Formula; Symmetry; Case; Theory; Result
Al4CuTa; P4/mmm; -; WC; density of states within about 0.2 eV of the Fermi level 0.520 states/eV per atom
GeSiTa2Ti2; P4mm; +2.25% [110]/[001] shear strain; DFT (r2SCAN); "density of states within about 0.2 eV of the Fermi level 0.511 states/eV per atom; energy relative to the unstrained cell 1.893 meV/atom; shear stress 1.687 GPa"